r²SCAN+rVV10 predicts that Ga2 Ni1 Te4 (space group P1) has a vibrational free energy (50 K) of 23 meV/atom, a vibrational free energy (100 K) of 16 meV/atom, a vibrational free energy (200 K) of -10 meV/atom, a vibrational free energy (298 K) of -47 meV/atom, a vibrational free energy (600 K) of -206 meV/atom and a vibrational free energy (1000 K) of -476 meV/atom.
r2SCAN predicts that delafossite AgScO2 has a vibrational free energy (50 K) of 58 meV/atom, a vibrational free energy (100 K) of 55 meV/atom, a vibrational free energy (200 K) of 43 meV/atom, a vibrational free energy (298 K) of 23 meV/atom, a vibrational free energy (600 K) of -76 meV/atom and a vibrational free energy (1000 K) of -265 meV/atom.